Computed values

Experimentally, VC (Fm-3m) has a formation enthalpy of -100.8 kJ/mol (cubic, 298 K). According to RPBE, rock-salt VC (Fm-3m) has a formation enthalpy of -0.49 eV/atom.
According to PBE+U, Ag2Fe3O8Te (P-1, triclinic) has a formation enthalpy of -1.29 eV/atom.